When Ag2PbSiS4 (orthorhombic) is measured, the band gap is 1.87 eV. Within hybrid DFT (HSE06), Ag2PbSiS4 (space group I-42m) is found to have a calculated band gap of 1.5 eV.
NaRuO3 (space group Cmcm) was studied in DFT (r2SCAN), where its maximum atomic magnetic moment μ_max equals 1.46 μ_B, its magnetic polarization J equals 0.00 T and its energetic preference for ferromagnetism over the lowest-lying alternative ordering equals -39 meV per magnetic atom.
sodium tetrafluoroaurate (space group I4/mcm) was studied in DFT (PBE), where its elastic shear modulus equals 13.1 GPa and its Young's modulus E equals 34 GPa.
Within r2SCAN+U, CuCoF6 (space group C2) is found to have a theoretical density of 4.58 g/cm3.
trivanadium heptoxide (space group Cm) was studied in DFT (r2SCAN), where its net spin moment equals 0.0 Bohr magnetons per atom.
Within DFT (r2SCAN), LiOs2Ir2 (space group P63/mmc) is found to have a calculated band gap of 0.0 eV.
Within hybrid DFT (HSE06), SrCdO2 (space group Cmmm) is found to have a formation enthalpy of -1.9 eV/atom.
Within a learned potential, which relaxed it where DFT didn't, ZnO2H2 (space group Pmn21) is found to have a MLIP-relaxed volume of 8.33 Å^3/atom, an energy of formation from structural optimisation using only a machine-learning force field of -1.355 eV/atom and a distance to the convex hull for the structure optimised solely with a machine-learnt potential of 39 meV/atom.
Within DFT (r2SCAN), La2Sb (space group I4/mmm) is found to have a net spin moment of 0.3 Bohr magnetons per atom.
EuNi4Cu (space group P6/mmm) was studied in DFT (r2SCAN), where its atomic volume equals 14 Å^3/atom.
Within DFT (r2SCAN), Na2Ba2(CO3)3 (space group Amm2) is found to have an atomic volume of 15 Å^3/atom.
Within r2SCAN+U, CrGe2O6 (space group Amm2) is found to have a calculated minimum direct band gap of 0.37 eV.
MgInGaTe4 (space group I-4) was studied in HSEsol, where its calculated band gap equals 2.1 eV.
MgHfF6 (space group R-3) was studied in DFT (r2SCAN), where its atomic volume equals 15 Å^3/atom.
RbEuGdF6 (space group P-3) was studied in DFT (PBE), where its formation enthalpy equals -3.6 eV/atom.
CoTcO4 (space group C2/m) was studied in r2SCAN+U, where its formation enthalpy equals -1.5 eV/atom.
CsMnF4 (space group Pbam) was studied in hybrid DFT (HSE06), where its calculated band gap equals 3.6 eV.
Within DFT (r2SCAN), Cu2HgS2 (space group P21/c) is found to have a theoretical density of 7.39 g/cm3, an energy relative to competing phases of 119 meV/atom and a cohesive energy of 2.96 eV/atom.
CsPaSe3 (space group Cmcm) was studied in r2SCAN+rVV10, where its atomic volume equals 33 Å^3/atom.
RbNpF6 (space group Fm-3m) was studied in DFT (r2SCAN), where its atomic volume equals 29 Å^3/atom.
EuAu4Cd2 (space group I4/mmm) was studied in DFT (r2SCAN), where its elastic shear modulus equals 26 GPa and its Young's modulus E equals 72 GPa.
Ba2SmReO6 (space group Fm-3m) was studied in DFT (PBE) (remark: 4f moments left out), where its maximum atomic magnetic moment μ_max equals 0.73 μ_B, its magnetic polarization J equals 0.00 T, its magnitude of the spin polarisation P at the Fermi energy equals 0.0 % and its energetic preference for ferromagnetism over the lowest-lying alternative ordering equals -92 meV per magnetic atom.
CuSe2Br (space group P21/c) was studied in r2SCAN+D4, where its net spin moment equals 0.0 Bohr magnetons per atom.
Within DFT (r2SCAN), HfV2H4 (space group I41/a) is found to have a net spin moment of 0.0 Bohr magnetons per atom.